DFT results

r2SCAN gives lanthanum replacing titanium in alpha-PbO2-type TiO<sub>2</sub> (1 in every 8 substituted) a lattice constant a of 4.664 Å, a lattice constant b of 5.617 Å, a lattice constant c of 5.042 Å, a mean distance from the doped site to its 6 nearest neighbours of 2.359 Å and a change in volume per atom of 7.633 %.